The aluminum–hydrogen complex (Al_In–Hᵢ) in bixbyite indium(III) oxide (Ia-3, no. 206) (charge +1, C1 symmetry) was studied in DFT-r2SCAN, where its H–O bond length at the defect equals 0.981 angstrom, its d(H···O) from the defect H to the closest acceptor it faces equals 1.871 angstrom, its average distance between the defect Al atom and 2 neighboring O atoms equals 1.924 angstrom and its total magnetic moment (spin contribution) equals 0 Bohr magnetons. the gas-phase reaction WO2Cl2 + SiH4 → WO2HCl + SiH3Cl was studied in ωB97M(2)//PBE0-D3(BJ) (remark: not checked against measurements), where its one-step enthalpic barrier at 298 K, measured from the isolated reactants equals 103.9 kJ mol⁻¹. Off-center N_Nb in niobium disilicide (NbSi₂) (P6₂22, no. 180) was studied in RPBE (remark: not checked against measurements), where its ΔEf relative to the most stable N site (Nb-rich limit set by E_f = 0 for a native defect) equals 3.42 eV, its ΔEf relative to the most stable N site (Si-rich limit set by E_f = 0 for a native defect) equals 0.00 eV and its relative formation energy of N (most stable site = 0) at chemical potentials midway between the two limits equals 1.32 eV. Within PBE0-D3(BJ), the gas-phase reaction PdCl2(PMe3)2 → PdCl(PMe3)2 + Cl (remark: not checked against measurements) is found to have a bond dissociation enthalpy (BDE) at 298 K of 360.7 kJ mol⁻¹ and an entropy of reaction, ΔS_rxn (T = 298 K, P = 1 bar) of 154 J/(mol K). Within ωB97X-D3(BJ), gaseous TaCl3(NH2)⁺ (singlet, cation of: amidotrichlorotantalum) is found to have a min. Ta-Cl distance (centre to ligand) of 2.212 angstrom, a maximum centre-to-ligand Ta–Cl distance of 2.223 angstrom, a distance between Ta and N of 1.901 angstrom, a θ_min(Cl–Ta–Cl) of 109 degrees, a maximum bond angle θ(Cl-Ta-Cl) of 114 degrees and a θ(Cl–Ta–N) of 108 degrees. Within RPBE//r2SCAN+rVV10, the etch step (*Si)SiCl3 + *Si-Cl → *Si-*Si + SiCl4(g), where the two that stay were already bonded before the step (SiCl4 leaving, with a neighbour's Cl; once the site has reacted with 2 HCl) on Si(111) covered by 1 ML Cl (one per top Si atom) (1.15 nm² cell) (remark: r2SCAN+rVV10 missed its lab check on desorption; includes the strain of a crowded layer) is found to have a ΔE_rxn (to separated products) of -2.15 eV. Within DFT-r2SCAN, a Zn atom (bonded to 4 O; 3.63 Å from the defect) at interstitial H (charge +1; as a hydroxyl; nearest metals Ga at 2.3 Å, In at 2.4 Å, Ga at 2.5 Å, Ga at 2.8 Å and In at 3.0 Å) in In-Ga-Zn oxide (amorphous, 2:1:1 metal atomic ratio) (remark: such values missed their lab check; a learned potential made the glass) is found to have a ⁶⁷Zn quadrupole coupling constant (C_Q) of -35.1 MHz and a η (EFG) of 0.63. Within rev-vdW-DF2//r2SCAN+rVV10, the reaction O-[C3H9Si]* + Hf(NMe2)4 → O-Hf(NMe2)3* + [C3H9Si]NMe2 (Hf(NMe2)4 = tetrakis(dimethylamido)hafnium) at a full inhibitor layer of (dimethylamino)trimethylsilane (bound by SiMe3(NMe2) + H* → SiC3H9* + C2H7N; 2.5 per nm²) on a-HfO₂ slab with 6.7 surface OH per nm² (1.19 nm² cell) (remark: not checked against measurements; one patch of a glass that a learned potential made; other bonds change too) is found to have an E(adsorbed products) − E(separated reactants) of 0.03 eV and a reaction energy between isolated reactants and isolated products of -0.07 eV. Vacancy-mediated ruthenium diffusion in AlTa₂C (P6₃/mmc, no. 194) (on Al's site, paired with a vacancy of Al) was studied in DFT-r2SCAN, where its μ(Ru) in the lowest-energy state equals 0.0 Bohr magnetons, its ΔV_rel (ground state) equals 1.9 Å³, its shortest Ru–Al interatomic distance in the most stable configuration equals 2.55 angstrom and its shortest Ru–Ta interatomic distance in the most stable configuration equals 2.70 angstrom. Within r2SCAN+rVV10, wurtzite GaN co-doped with Sr (12.5% of cation sites) and Ti (12.5% of cation sites) (stress-free, one quasi-random Ga36Sr6Ti6N48 cell, single domain) (remark: this method missed its lab check) is found to have a piezoelectric strain coefficient d33 of 4.6 pm/V, a piezoelectric strain coefficient d31 of -2.0 pm/V, a piezoelectric strain coefficient d15 of -4.3 pm/V and a thin-film piezoelectric coefficient d33,f along c, substrate-clamped of 3.15 pm/V. An ordered monolayer of the thiol C10H5F17S (R-SH → RS* + ½ H2, R = 1H,1H,2H,2H-perfluorodecyl) on pristine Mo(110) was studied in optB88-vdW on rev-vdW-DF2 geometries (remark: not checked against measurements; a small difference, which magnifies errors), where its energy change per molecule added on taking the packing density from 2.38 to 2.86 per nm² (negative if energy is released) equals -3.7 eV and its energy change per molecule added on taking the packing density from 2.86 to 3.58 per nm² (negative if energy is released) equals -3.1 eV. Gold in an interstitial position (Auᵢ) in anatase titanium dioxide (I4₁/amd, no. 141) was studied in r2SCAN with HSE06 band edges (remark: a further charge may be stable; a lower state may be missing), where its highest thermodynamically stable charge state equals 3 e and its lowest stable charge state equals 1 e. Within rev-vdW-DF2, AlF3 adsorbed on Rh(111) is found to have a shortest Al–Rh bond length between adsorbate and surface of 2.55 angstrom, a shortest F–Rh bond length between adsorbate and surface of 2.31 angstrom and a max. Al-F bond length (adsorbate) of 1.73 angstrom. Within ωB97M-V//r2SCAN+rVV10, Hf(NEtMe)4 adsorbed on fluorinated monoclinic ZrO2(-111), with 18.0 F per nm² (coverage 0.75 per nm², intact) (remark: not checked against measurements; partly dissociated, with a bond stretched by over 18%; the surface is metastable, as it has a lower form; a bond of the surface opens) is found to have an adsorption energy (negative if bound) of -1.68 eV. Within B3LYP-D4/C-PCM, the intermediate in the aqueous cleavage of the Ti-N bond of Ti(OOH)(OH)2-NHTi(OH)3 (a cluster model of titanium nitride in peroxide) by H2O2 (keeping its O-O bond) (3 further explicit waters, etchant at 1 mol/L, a path on which the metal first binds the new group; at this point: with the bond whole and a new group other than water on the metal) is found to have a Ti(central)–N(leaving) bond length of 2.114 angstrom. A Zn atom (with a share of the trapped electrons; neighbours O at 2.01, 2.04 and 2.08 Å; nearest metal Zn at 2.50 Å; 1.87 Å from the defect) at an O vacancy holding one H (charge -1; as H on metal; the missing O was bonded to 4 Zn; nearest metals Zn at 1.6 Å, Zn at 1.8 Å, Zn at 1.9 Å, Zn at 2.1 Å and Zn at 2.9 Å) in a-Ga-Zn-O (cation ratio Ga:Zn = 1:2) was studied in DFT-r2SCAN (remark: such values missed their lab check; a learned potential made the glass; it may ionize in a larger cell; metals trap two of the electrons, and in HSE06 such forms are almost never as stable as charge +1), where its ⁶⁷Zn quadrupole coupling constant (C_Q) equals -16.5 MHz and its η (EFG) equals 0.87. the +2 charge state of the peroxide created when holes self-trap in amorphous 10:1:1 In-Ga-Zn oxide (on atoms within a few Å of an O site at the top of the valence band, originally bonded to Zn at 1.91 Å, In at 2.09 Å, In at 2.11 Å, Fermi level at the conduction band minimum, against the perfect film) was studied in DFT-r2SCAN (remark: a learned potential made the glass; not checked against measurements, and a related check on crystals missed; one site in one model; the holes would rather be in the valence band), where its E_form, charge state +2 equals 2.06 eV. N at the (11-23)[1-100] symmetric tilt grain boundary in hcp Ru (interstitial, 1.21 solute atoms per nm²) was studied in LAK + Landauer transport (remark: the same calculation in r2SCAN missed its lab check on pure metals' clean boundaries; may not be converged), where its solute-induced increase in specific grain boundary resistance equals -0.048 fΩ m², its areal resistance equals 0.609 fΩ m², its mean reflection coefficient for electrons equals 51.6 % and its specific Landauer conductance (per unit area) equals 0.8473 ×10¹⁵ S/m². Within PBEsol (partly with r2SCAN force constants) + T-matrix and Boltzmann transport, gallium-site indium (InGa) in cubic gallium phosphide (neutral, 1e20 defects/cm³) (remark: the same calculation in r2SCAN missed its lab check) is found to have an average inverse relaxation time for phonon-defect scattering at 0.5 THz (force-constant change ΔK only) of 0.0011 ns⁻¹, an average inverse relaxation time for phonon-defect scattering at 1 THz (force-constant change ΔK only) of 0.021 ns⁻¹, an average inverse relaxation time for phonon-defect scattering at 1.5 THz (force-constant change ΔK only) of 0.17 ns⁻¹, an average inverse relaxation time for phonon-defect scattering at 2 THz (force-constant change ΔK only) of 1.7 ns⁻¹ and an average inverse relaxation time for phonon-defect scattering at 3 THz (force-constant change ΔK only) of 17 ns⁻¹. Within r2SCAN + T-matrix and Boltzmann transport, zinc-site cadmium (CdZn) in wurtzite zinc oxide (P6₃mc, no. 186) (neutral, 1e20 defects/cm³, averaged over directions) (remark: this method missed its lab check) is found to have a κ_lat at 300 K with the defects modeled as pure mass disorder of 41.7 W/m·K and a lattice thermal conductivity κL at 300 K including only the force-constant perturbation of the defect of 40.5 W/m·K. Within RPBE-D3//r2SCAN+rVV10, InMe3 adsorbed on bare α-MoO3(010) (coverage 0.77 per nm², intact) (remark: not checked against measurements; the gap nearly closes, so it's sensitive to the cell and method; at best metastable, as a reacted form is lower in r2SCAN+rVV10) is found to have an adsorption energy (negative if bound) of -0.46 eV. Within r2SCAN with semicore states, a Ga atom (bonded to 4 O at 1.83 to 1.90 Å) in low-density a-InGaZnO₄ model with ρ = 5.24 g·cm⁻³ (defect-free, quenched sample 5) (remark: such values missed their lab check; a learned potential made the glass) is found to have a ⁷¹Ga QCC (C_Q) of 13.2 MHz. Within HSE06 on r2SCAN geometries, an In atom (bonded to 4 O at 2.03 to 2.15 Å) in a-In-Zn-O (cation ratio In:Zn = 1:2) (defect-free, quenched sample 2) (remark: such values missed their lab check, which had only other elements; a learned potential made the glass) is found to have a QCC C_Q for In-115 of 230 MHz. the gas-phase reaction SnMe3(dmae) → SnMe3 + dmae (dmae: 2-dimethylaminoethoxo) was studied in ωB97M(2)//PBE0-D3(BJ) (remark: not checked against measurements), where its bond dissociation enthalpy (BDE) at 298 K equals 360.6 kJ mol⁻¹. substitutional Mg on one Si site 4.5 Å below the Si-terminated IrSi(011) surface (axes b < a < c) was studied in rev-vdW-DF2 (remark: this method missed its lab check on pure metals; a whole plane shifted sideways, so it may depend on the slab's size), where its energy to replace one silicon atom with magnesium using the elemental solids as reservoirs equals 1.52 eV. Within ωB97M-V without VV10//ωB97X-D3(BJ), gaseous SO2Br2 (name: dibromodioxosulfur) (remark: not checked against measurements) is found to have an orientationally averaged static electronic polarizability of 10.9 Å³. Within optB88-vdW//rev-vdW-DF2, W(CO)4 adsorbed on Si-terminated tetragonal WSi2(112) (remark: the same calculation in rev-vdW-DF2 missed its lab check) is found to have an E_f (vs. W(s), CH₄(g), H₂O(g), H₂(g)) of 5.81 eV. gaseous [LiI]2 (name: lithium iodide dimer) was studied in ωB97M-V//ωB97X-D3(BJ), where its I 5p character of the orbital vacated on vertical ionization equals 100 % and its rms radius of the hole orbital for vertical ionization equals 2.5 angstrom. Within ωB97M-V/SMD//B3LYP-D4, the fourth transition state in the aqueous cleavage of the Si-O bond of SiF3-OSi(NH2)3 (a cluster model of silicon oxynitride) by HF (3 further explicit waters, etchant at 1 mol/L, associative path; at this point: H transfer) is found to have a Wiberg bond order (WBO) of the silicon–oxygen bond to the leaving group of 0.40, a central Si atomic charge (IAO) of 1.96 e and an IAO charge on the leaving O of -0.93 e. Within r2SCAN+rVV10, the reaction Mo(NtBu)2(NMe2)* + H2 → MoH(NtBu)2* + HNMe2 on AlN(0001), with NH2 on three in four of the top Al atoms and NH3 on the rest, carrying the product of N-H* + Mo(NtBu)2(NMe2)2 → N-Mo(NtBu)2(NMe2)* + HNMe2 (1.00 nm² cell) (remark: the polar slab has an unscreened field; the precursor's own reaction is doubtful; the reference surface relaxed to a lower form) is found to have a net Bader charge of the reacting Mo atom at the TS of 2.22 e and a net Bader charge of the reacting N atom at the TS of -1.19 e. Within rev-vdW-DF2, ring-opening of surface-bound cyclo[CCCHCHCH] into CCHCHCHC* on the aluminum/cobalt-terminated (110) facet of CoAl (remark: not checked against measurements) is found to have a ΔrE for separately adsorbed species of -1.17 eV. the gas-phase reaction InMe2F → InMe2 + F was studied in a collision-limit estimate on CCSD(T)//PBE0-D3(BJ) (remark: not checked against measurements), where its log10 of an upper bound on the high-pressure rate constant in s⁻¹ at 200 °C equals -38.8, its log10 of an upper bound on the high-pressure rate constant in s⁻¹ at 300 °C equals -29.1 and its log10 of an upper bound on the high-pressure rate constant in s⁻¹ at 400 °C equals -22.2.